Within HISS, O vacancy with 2 added H atoms near the amorphous Al₂O₃/amorphous InGa₃Zn₂O₈ interface (0.8 Å into the amorphous InGa3Zn2O8 from interface 2) (remark: one site in one model; a lower structure may be missing; the passivant doesn't stay bonded at the defect; not checked against measurements) is found to have a total binding energy with respect to 2 isolated H atoms (positive = stable), Fermi level at the a-InGa₃Zn₂O₈ valence band edge of 12.14 eV and a binding energy of 2 H relative to free atoms (positive = bound), with the Fermi level at midgap of amorphous InGa₃Zn₂O₈ of 8.33 eV. an O vacancy with added 2 H near the interface of amorphous SiO2 on amorphous InGaZnO4 (1.6 Å into the amorphous SiO2 from interface 1) was studied in HISS (remark: one site in one model; a nearby site is lower; a lower state of another sort isn't counted; includes a wider rearrangement of the stack; not checked against measurements), where its binding energy of 2 H relative to free atoms (positive = bound), in charge state +1 before and after equals 3.73 eV. Within HISS, O vacancy with 2 added H atoms near the amorphous HfO₂/amorphous In₂O₃ interface (0.0 Å into the amorphous HfO2 from interface 1) (remark: one site in one model; a lower structure may be missing; not checked against measurements) is found to have a binding energy of 2 H relative to free atoms (positive = bound), in charge state +2 before and after of 5.53 eV and a binding energy against dissociation into 2 free H atoms (positive = bound), at E_F = E_C of amorphous In₂O₃ of 5.53 eV. Within HSE06, O vacancy with 2 added H atoms near the amorphous HfO₂/amorphous In₃GaZn₂O₈ interface (0.5 Å into the amorphous In3GaZn2O8 from interface 1) (remark: one site in one model; a lower structure may be missing; not checked against measurements) is found to have a binding energy of 2 H relative to free atoms (positive = bound), in charge state +2 before and after of 5.69 eV. Within r²SCAN, O vacancy with 2 added H atoms near the amorphous Al₂O₃/amorphous InGaZn₄O₇ interface (0.1 Å into the amorphous Al2O3 from interface 1) (remark: one site in one model; a nearby site is lower; a lower state of another sort isn't counted; a lower structure may be missing; not checked against measurements) is found to have a binding energy of 2 H relative to free atoms (positive = bound), in charge state +2 before and after of 5.58 eV and a binding energy against dissociation into 2 free H atoms (positive = bound), at E_F = E_C of amorphous InGaZn₄O₇ of 5.58 eV. Within HSE06, an O vacancy with 2 added H atoms near the amorphous Al₂O₃/bixbyite In₂O₃(001) interface (0.1 Å into the amorphous Al2O3 from interface 1) (remark: one site in one model; a nearby site is lower; a lower state of another sort isn't counted; a lower structure may be missing; the passivant doesn't stay bonded at the defect; the defect moves or rebonds away from this site; includes a wider rearrangement of the stack; an unsure charge correction; not checked against measurements) is found to have a binding energy (positive if bound) relative to 2 free H atoms (Fermi level at the VBM of bixbyite In2O3) of 11.34 eV, a binding energy (positive if bound) relative to 2 free H atoms (Fermi level at mid-gap of bixbyite In2O3) of 8.74 eV and a binding energy (positive if bound) relative to 2 free H atoms (Fermi level at the CBM of bixbyite In2O3) of 6.13 eV. an O vacancy with added 2 H near the interface of amorphous Al2O3 on amorphous InGaZnO4 (1.6 Å into the amorphous InGaZnO4 from interface 2) was studied in HISS (remark: one site in one model; includes a wider rearrangement of the stack; a lower structure may be missing; the passivant doesn't stay bonded at the defect; a nearby site is lower; a lower state of another sort isn't counted; an unsure charge correction; not checked against measurements), where its total binding energy with respect to 2 isolated H atoms (positive = stable), Fermi level at the a-InGaZnO₄ valence band edge equals 10.98 eV and its binding energy of 2 H relative to free atoms (positive = bound), with the Fermi level at midgap of amorphous InGaZnO₄ equals 7.42 eV. Within HSE06, O vacancy with 2 added H atoms near the amorphous HfO₂/amorphous InGa₃Zn₂O₈ interface (1.0 Å into the amorphous HfO2 from interface 1) (remark: one site in one model; includes a wider rearrangement of the stack; a lower structure may be missing; the passivant doesn't stay bonded at the defect; not checked against measurements) is found to have a total binding energy with respect to 2 isolated H atoms (positive = stable), Fermi level at the a-InGa₃Zn₂O₈ valence band edge of 10.52 eV, a binding energy of 2 H relative to free atoms (positive = bound), with the Fermi level at midgap of amorphous InGa₃Zn₂O₈ of 7.66 eV and a binding energy against dissociation into 2 free H atoms (positive = bound), at E_F = E_C of amorphous InGa₃Zn₂O₈ of 4.80 eV.